Computed values

Task: estimate the r²SCAN result for the (1 0 0) facet of ZnPt2MgSr (space group I-4m2) (8.3-Å-thick slab).
Answer: electronic density of states near the Fermi level (within about 0.2 eV) 0.488 states/eV per atom

Q: What does r2SCAN+SOC give for InCuAuHf (space group F-43m)?
A: The electronic density of states near the Fermi level (within about 0.2 eV) is 0.315 states/eV per atom and the Fermi velocity averaged over the Fermi surface is 7.401 10⁵ m/s.

Q: What does optB86b-vdW give for RhTa (space group P2/m)?
A: The electronic density of states near the Fermi level (within about 0.2 eV) is 0.943 states/eV per atom.

Q: What does r²SCAN give for the (1 0 0) facet of Bi7La3 (space group Cmmm) (9.7-Å-thick slab)?
A: The electronic density of states near the Fermi level (within about 0.2 eV) is 0.460 states/eV per atom.

Task: estimate the r²SCAN result for the (11-20) facet of HfBe2 (space group P6/mmm) (11.3-Å-thick slab).
Answer: electronic density of states near the Fermi level (within about 0.2 eV) 0.818 states/eV per atom

Q: What does r2SCAN+SOC give for D019 PtCo3?
A: The electronic density of states near the Fermi level (within about 0.2 eV) is 0.541 states/eV per atom, the maximum site-projected spin moment is 1.974 Bohr magnetons and the largest magnitude of the atomic orbital moment μL is 0.073 Bohr magnetons.

Q: What does PBEsol give for the (1 1 0) facet of RuPu (space group Pm-3m) (14.1-Å-thick slab) (remark: doubtful)?
A: The electronic density of states near the Fermi level (within about 0.2 eV) is 2.691 states/eV per atom, the spin polarization around the Fermi energy is 76.54 % and the maximum site-projected spin moment is 4.807 Bohr magnetons.

Q: What does r²SCAN give for Fe7Ni2 (space group P-3m1)?
A: The electronic density of states near the Fermi level (within about 0.2 eV) is 0.623 states/eV per atom, the spin polarization around the Fermi energy is -54.96 % and the maximum site-projected spin moment is 3.026 Bohr magnetons.

Task: estimate the LDA result for the (1 1 0) facet of MgSr4Ba5 (space group P4/mmm) (6.1-Å-thick slab).
Answer: electronic density of states near the Fermi level (within about 0.2 eV) 1.067 states/eV per atom

Q: What does MS0 give for the (10-10) facet of Au4Y2Mg3 (space group P-3m1) (8.2-Å-thick slab) (remark: doubtful)?
A: The electronic density of states near the Fermi level (within about 0.2 eV) is 0.580 states/eV per atom.

Q: What does r²SCAN give for the (1 0 0) facet of Au4Pd2Sr (space group I4/mmm) (10.4-Å-thick slab)?
A: The electronic density of states near the Fermi level (within about 0.2 eV) is 0.356 states/eV per atom.

Task: estimate the BEEF-vdW result for the (1 0 1) facet of Co5TaTi4 (space group P4/mmm) (11.4-Å-thick slab).
Answer: electronic density of states near the Fermi level (within about 0.2 eV) 0.991 states/eV per atom, spin polarization around the Fermi energy 34.55 % and maximum site-projected spin moment 1.219 Bohr magnetons

Q: What does r²SCAN give for the (0 1 0) facet of ZnRh2Y2 (space group Immm) (8.7-Å-thick slab)?
A: The electronic density of states near the Fermi level (within about 0.2 eV) is 0.511 states/eV per atom.

Task: estimate the r²SCAN result for a (110) thin film of Ag5Zr3 (thickness of about 7 Å, with substitution of the outermost Ag by Zn).
Answer: electronic density of states near the Fermi level (within about 0.2 eV) 0.727 states/eV per atom

Q: What does HSE06 give for a (110) thin film of CrTa3 (ca. 9 Å thick)?
A: The electronic density of states near the Fermi level (within about 0.2 eV) is 0.654 states/eV per atom.

Task: estimate the r2SCAN+rVV10+SOC result for Pt3Pd2Zn4 (space group P-3m1).
Answer: electronic density of states near the Fermi level (within about 0.2 eV) 0.271 states/eV per atom

Q: What does r2SCAN+rVV10 give for the (1 0 1) facet of CoCr2B2 (space group P4/mbm) (5.2-Å-thick slab)?
A: The electronic density of states near the Fermi level (within about 0.2 eV) is 0.555 states/eV per atom, the spin polarization around the Fermi energy is 47.17 % and the maximum site-projected spin moment is 3.120 Bohr magnetons.

Q: What does HSE06 give for NpAsTe (space group P4/nmm)?
A: The electronic density of states near the Fermi level (within about 0.2 eV) is 0.596 states/eV per atom, the spin polarization around the Fermi energy is 75.99 % and the maximum site-projected spin moment is 3.308 Bohr magnetons.

Q: What does r²SCAN give for the (101) surface of Ag3Cu2 (space group P4/nmm) (11.2 Å film)?
A: The electronic density of states near the Fermi level (within about 0.2 eV) is 0.274 states/eV per atom.

Q: What does PBEsol give for the (1 0 0) facet of CuNiSc (space group Cmcm) (7.9-Å-thick slab)?
A: The electronic density of states near the Fermi level (within about 0.2 eV) is 0.672 states/eV per atom.

Task: estimate the HSE12s result for the (1 1 0) facet of Zr2Hf3CN4 (space group I4/mmm) (6.8-Å-thick slab) (remark: doubtful).
Answer: electronic density of states near the Fermi level (within about 0.2 eV) 0.199 states/eV per atom

Task: estimate the r²SCAN result for a (110) thin film of MnMoV2 (thickness of about 8 Å, with substitution of the outermost Mn by Fe) (remark: doubtful).
Answer: electronic density of states near the Fermi level (within about 0.2 eV) 0.774 states/eV per atom, spin polarization around the Fermi energy -12.28 % and maximum site-projected spin moment 2.622 Bohr magnetons

Task: estimate the HSE06 result for PdNb8 (space group Fmmm).
Answer: electronic density of states near the Fermi level (within about 0.2 eV) 0.783 states/eV per atom

Task: estimate the HSEsol result for the (10-11) facet of In4CuPt2 (space group R-3m) (3.7-Å-thick slab).
Answer: electronic density of states near the Fermi level (within about 0.2 eV) 0.468 states/eV per atom